First-principles data

SnSi7C2Ge6 [R3m], (0001) biaxial strain, ε = -0.8% by r2SCAN → unit-cell edge length a 3.754 angstrom, lattice constant c 74.57 angstrom, ρ_calc 4.242 g/cm^3, mean nearest-neighbor separation 2.216 angstrom, shortest Ge–X distance (X in the first shell) 2.333 angstrom, longest Ge–neighbour distance in the first coordination sphere 2.640 angstrom
Sc3SiSe2 [C2/m], C2/m site ordering by MACE-MPA-0 (machine-learned potential) → formation energy -1.37 eV per atom
Be2F3I [Cm] by HSE06+D3 → calculated E_gap 6.08 eV
MnAl12 [Im-3] by PBEsol → V/N 15.7 Å³ per atom
Hg5ZnS2Te4 [P3m1], +2% strain along the [1-100] axis, no transverse cell relaxation by PBEsol → energy relative to the unstrained structure 2.414 meV atom⁻¹, stress along the uniaxial loading direction (positive for tension) 1.330 GPa
COS [R3m], at 1 gigapascals by QSGW → calculated E_gap 9.00 eV
Ag5F4I [I4/m], using the Ag5F4Br cell parameters by HSE06 → calculated smallest valence-to-conduction band gap at the same k-point 2.053 eV, median optical excitation energy 6.789 eV
C6H2Cl2O4 [P2_1/c] by HSE06+D3(BJ) (remark: doubtful: it includes the strain energy of another functional's geometry) → formation energy -0.50 eV per atom
SnO [Cmce] by LDA → directionally averaged hole effective mass (harmonic mean) 0.722 m0
Cd5S4Se [I4/m], -2% uniaxial strain along [001] by MACE-MPA-0 (machine-learned potential) → energy relative to the unstrained structure 2.366 meV atom⁻¹, stress along the uniaxial loading direction (positive for tension) -1.792 GPa
HgAl4As4S [R3m] by HLE16 → directionally averaged hole effective mass (harmonic mean) 0.309 m0
Ga2AlP3 [Cm] by r2SCAN → calculated E_gap 1.88 eV
C8H6CrO4 [P-1] by r2SCAN+rVV10 (remark: doubtful) → electron effective mass m* 7.08 m0
Ti3Sn2N5 [C2/m] by r2SCAN → V/N 12.5 Å³ per atom
La4Ga2O [I4/mmm] by PBEsol → V/N 26.5 Å³ per atom
C8H6N2O2S4 [P-1] by r2SCAN+D3(BJ) → directionally averaged hole effective mass (harmonic mean) 0.830 m0
SC16 GaAs, (001) biaxial strain, ε = +0.8% by HSE06 → calculated E_gap 0.00 eV; vs expt.: unstrained GaAs (phase not stated): band gap = 1.43 eV (E0 gap)
C7H8N4S [P21], at 2 GPa by GLLB-SC → directionally averaged hole effective mass (harmonic mean) 2.341 m0
CdSnS [P3m1], (0001) biaxial strain, ε = -1.2% by CHGNet 0.3.0 (machine-learned potential) → energy relative to the unstrained structure 0.638 meV atom⁻¹, mean in-plane stress (negative in compression) -0.302 GPa
Zr2MnPt9 [P4/mmm] by r2SCAN → V/N 15.9 Å³ per atom
ReNiSn [F-43m], using the MnNiSn cell parameters by PBEsol → D(E) averaged from about 0.2 eV below to about 0.2 eV above EF 1.219 states/eV per atom, Fermi-surface average of vF 2.254 10⁵ m/s, spin polarization around the Fermi energy -41.87 %, arithmetic mean of the Voigt and Reuss shear moduli 56.07 GPa, modulus of elasticity (Hill average) 154.0 GPa, elastic stiffness constant C11 285.3 GPa
Ru2SiGe [P2_1] by PBEsol+DMFT → largest persistent d-electron local moment in the paramagnet 0.048 Bohr magnetons, maximum instantaneous local moment of a d shell 1.447 Bohr magnetons
ScGeBiTe4, 2D sheet, in-plane strain: +0.75%, biaxial by MACE-MPA-0 (machine-learned potential) → energy relative to the unstrained structure 0.669 meV atom⁻¹, mean normal membrane stress (tension positive) 0.622 N/m
Ag3TlHfS4 [P-43m] by r2SCAN → elastic stiffness constant C44 1.17 GPa, Poisson's ratio (Hill) 0.440, polycrystalline longitudinal sound velocity 2.744 km/s
N [Immm], at 4.5 gigapascals by HSE06+D3 (remark: doubtful) → directionally averaged hole effective mass (harmonic mean) 3.319 m0
CuAg7 [Fm-3m] by EAM (force field) → lowest ω_opt(Γ) (< 0 if imaginary) 58.39 cm-1
Pb2HgSnTe4 [P2/m] by r2SCAN → ⟨d⟩ from the Hg site to its 6 NNs 3.132 angstrom
LaO3 [Cmcm] by SCAN (remark: doubtful: it includes the strain energy of another functional's geometry) → formation energy -2.38 eV per atom
TaSn3S2Se6 [P3m1], at 1.5 gigapascals by mBEEF → D(E) averaged from about 0.4 eV below to about 0.4 eV above EF 0.188 states/eV per atom
α-CsPbCl3, (001) biaxial strain, ε = -2% by GW (G0W0 from LDA) → calculated E_gap 2.82 eV
CsCuO [I4/mmm] by HSE06 → ρ_calc 4.701 g/cm^3, mean nearest-neighbor separation 2.232 angstrom, unit-cell edge length a 9.836 angstrom, lattice constant c 6.205 angstrom, ⟨d⟩ from the Cu site to its 2 NNs 1.827 angstrom
CeIrSn3 [I4mm], using the CeIrGe3 cell parameters by HSE06 → magnetic moment per atom 0.20 Bohr magnetons per atom